Calculated properties

crystal	symmetry	system	method	result
alpha-Si3N4	P31c	O_N center, 6c site, 3-fold coordinated by silicon, average site–Si distance 1.73 Å	r2SCAN	closest oxygen–silicon distance, charge state -1 1.65 Å; magnitude of the O displacement from its lattice site for defect charge -1 0.20 Å
GeSi3	P-4m2	O_Ge center, ordered alloy	DD-RSH-CAM	closest oxygen–silicon distance, charge state 0 1.68 Å; magnitude of the O displacement from its lattice site for defect charge 0 1.17 Å; closest oxygen–silicon distance, charge state -1 1.66 Å; magnitude of the O displacement from its lattice site for defect charge -1 1.22 Å